First-principles data

crystal  space group  functional  antiferromagnetic ordering temperature T_N from linear-response exchange parameters [K]
K2CoPdF6  P4/mmm  r2SCAN linear response, Monte Carlo  557